Task: estimate the r²SCAN result for HfZr3Co8 in R3m.
Answer: NN Co–Co separation 2.44 Å, Zr–Co nearest-neighbor distance 2.86 Å and Hf–Co nearest-neighbor distance 2.87 Å